Q: What does HSE06 on r2SCAN+rVV10 geometries give for a free-standing Hf₀.₅Zr₀.₅O₂ slab (parent phase: polar orthorhombic Pca21, orientation: (011), cation layers: 8) (unpassivated surfaces, +1.5% equibiaxial strain, polar direction c, Hf and Zr ordered in alternate layers) (remark: not checked against measurements; it may have no barrier to the lower form; only metastable; the k-mesh can miss a band edge)?
A: The ionisation energy of the positively polarised face is 5.25 eV, the ionisation energy I of the surface with negative bound charge is 7.03 eV, the electron affinity E_vac − EC on the side with positive bound polarization charge is 1.47 eV, the EA of the negatively polarized surface is 3.25 eV and the calculated bandgap (counting any surface states) is 3.78 eV.

Task: estimate the one-shot HSE06 on r2SCAN+rVV10 orbitals and geometries result for a freestanding (001)-oriented monoclinic ZrO₂ (P21/c) thin film with a thickness of 6 cation layers (27 Å² surface cell, 3 H₂O added to each of the top and bottom faces) (remark: not checked against measurements; sensitive to the arrangement of H; the k-mesh can miss a band edge).
Answer: ionisation energy (mean of both faces) 6.96 eV and electron affinity averaged over both surfaces 1.44 eV